Nb self-diffusion in bulk bcc Nb by r2SCAN (remark: this method missed its lab check) -> vacancy formation energy of Nb 2.80 eV, formation energy of the Nb self-interstitial atom (SIA) 3.86 eV